Calculated properties

compound, case, functional, remark, product-state length of the newly formed Mo–O bond [Å]
"monoclinic ZrO2(-111), hydroxylated (4.5 bridging OH per nm²)", "reaction O-H* + MoO2Br2 → O-MoO2Br* + HBr, 1.33 nm² periodic slab model", r2SCAN+rVV10, -, 1.78
a-Al2O3 with a surface OH coverage of 7.2 per nm², "reaction O-H* + MoOCl4 → O-MoOCl3* + HCl, 1.11 nm² periodic slab model", r2SCAN+rVV10, one patch of a glass that a learned potential made; other bonds change too; the slab has a lower form, 1.77
"Cu2O(100) with a bridging OH density of 5.6 nm⁻², as a model of the native oxide on Cu", "reaction O-H* + MoCp2H2 → O-MoH2(C5H5)* + CpH (with that O pulled off the surface; MoCp2H2 = bis(cyclopentadienyl)dihydridomolybdenum), 1.43 nm² periodic slab model", r2SCAN+rVV10, other bonds change too, 1.70